According to derived from HSE06 and from a hydrogen-like model (on r2SCAN's band mass), a Li-for-Mg substitution in tetragonal HfMgN2 (space group I4_1/amd) has a distance from the dopant's acceptor transition level to the nearer of the VBM and CBM of 0.00 eV. According to derived from HSE06, and from the study of a defect (r2SCAN, against HSE06's band edges), a Li-for-Zn substitution in tetragonal ZnCdS2 (space group P-4m2) has a distance from the dopant's acceptor transition level to the nearer of the VBM and CBM of 0.26 eV. According to derived from HSE06, and from the study of a defect (r2SCAN, against HSE06's band edges), a Zr-for-Ta substitution in tetragonal VTa9O25 (space group I-4) has a distance from the dopant's acceptor transition level to the nearer of the VBM and CBM of 0.99 eV. According to derived from HSE06, and from the study of a defect (r2SCAN, against HSE06's band edges, with one trapped carrier's self-interaction removed), Li on Zn's site in MgZn7O8 (space group P3m1) has a distance from the dopant's acceptor transition level to the nearer of the VBM and CBM of 0.49 eV. At the derived from HSE06 and from a hydrogen-like model (on r2SCAN's band mass) level, Be on B's site in chalcopyrite CuBSe2 (space group I-42d) shows a distance from the dopant's acceptor transition level to the nearer of the VBM and CBM of 0.07 eV. According to derived from HSE06 and from a hydrogen-like model (on r2SCAN+rVV10's band mass), Li on Zn's site in ZnTe (space group P6422) has a distance from the dopant's acceptor transition level to the nearer of the VBM and CBM of 0.02 eV. At the derived from HSE06, and from the study of a defect (r2SCAN, against HSE06's band edges, with one trapped carrier's self-interaction removed) level, a Li-for-Mg substitution in rocksalt MgSe (space group Fm-3m) shows a distance from the dopant's acceptor transition level to the nearer of the VBM and CBM of 0.22 eV. According to derived from HSE06 and from a hydrogen-like model (on r2SCAN's band mass), a Li-for-Zn substitution in rhombohedral GaZnAsS (space group R3m) has a distance from the dopant's acceptor transition level to the nearer of the VBM and CBM of 0.04 eV. According to derived from HSE06, and from the study of a defect (r2SCAN, against HSE06's band edges, with one trapped carrier's self-interaction removed), Sc on Zr's site in PbZrO3 (space group Pbam) has a distance from the dopant's acceptor transition level to the nearer of the VBM and CBM of 0.37 eV. According to derived from HSE06, and from the study of a defect (r2SCAN, against HSE06's band edges), B on Si's site in MgZnSi2As4 (space group I-4) has a distance from the dopant's acceptor transition level to the nearer of the VBM and CBM of 0.04 eV. According to derived from HSE06 and from a hydrogen-like model (on r2SCAN's band mass), a Zn-for-In substitution in tetragonal AlIn2P3 (space group I-4m2) has a distance from the dopant's acceptor transition level to the nearer of the VBM and CBM of 0.05 eV. According to derived from HSE06, and from the study of a defect (r2SCAN, against HSE06's band edges, with one trapped carrier's self-interaction removed), Mg on Sc's site in YSc3O6 (space group P21/m) has a distance from the dopant's acceptor transition level to the nearer of the VBM and CBM of 0.64 eV.